Calculated properties

Q: What does LAK + Boltzmann transport with a constant relaxation time give for hexagonal ZnYGe [P6_3/mmc] (relaxed using the r2SCAN functional) (remark: the same calculation in r2SCAN missed its lab check on Hall coefficients for a constant mean free path; the mean Hall coefficient's sign depends on the scattering that is assumed)?
A: The ordinary weak-field Hall coefficient at 295 K (negative if electron-like) (field along a) is 1.78 ×10⁻¹⁰ m³/C, the ordinary weak-field Hall coefficient at 295 K (negative if electron-like) (field along c) is 5.32 ×10⁻¹⁰ m³/C and the ordinary weak-field Hall coefficient at 295 K (negative if electron-like) (averaged over directions) is 2.96 ×10⁻¹⁰ m³/C.